[r²SCAN] ordered TiSi0.5Ge0.5 in C2/m, (010) slab, 9.1 Å slab: average nearest-neighbor distance ⟨dNN⟩ = 2.612 Å, slab thickness between the outermost nuclei = 7.632 Å, shortest nearest-neighbor distance = 2.518 Å
[GGA-PBEsol] rutile nickel(II) fluoride in P4_2/mnm, (001) slab, 7.7 Å slab (remark: doubtful): average nearest-neighbor distance ⟨dNN⟩ = 1.874 Å, slab thickness between the outermost nuclei = 5.936 Å, shortest nearest-neighbor distance = 1.836 Å